Computed values

| crystal | space group | method | Hill-averaged shear modulus G_H [GPa] | VRH Young's modulus [GPa] | elastic stiffness c11 [GPa] | elastic stiffness c12 [GPa] | elastic stiffness c44 [GPa] | Poisson's ratio from the Hill-averaged bulk and shear moduli |
|---|---|---|---|---|---|---|---|---|
| cubic ScAuZnIn | F-43m | PET-OMat-S (machine-learned potential) | 24.98 | 68.13 | 95.71 | 76.85 | 46.82 | 0.363 |